When the (10-10) 180° domain boundary of R3c LiNbO₃ (X wall, +3% biaxial strain perpendicular to the polar axis) is calculated with r2SCAN+rVV10, the tanh-profile domain wall width, 2ξ is 2.3 Å.